Simulation summary

formula & system & functional & remark & kinetic energy of the transmitted H [eV] & share of its energy that the transmitted H keeps [%] \\
\hline
p(2×2)-reconstructed clean Si(100) with buckled dimers & one impact of a neutral 12 eV H atom, 0 K slab, normal-incidence trajectory whose line lies 1.79 Å from one Si at the top and 0.84 Å from another Si 1.4 Å under the top & r2SCAN molecular dynamics & not checked against measurements; the error in the total energy is over a tenth of the energy lost; the slab is thin for this impact; one trajectory, not a mean & 11.09 & 92.4 \\